Computed values

With r2SCAN with semicore states, we obtain for an In atom (bonded to 5 O at 2.04 to 2.30 Å) in a-InGaZnO4 at a low density of 5.53 g/cm³ (no defects, quench #7) (remark: such values missed their lab check, which had only other elements; a learned potential made the glass) an indium-115 quadrupolar coupling C_Q of -360 MHz.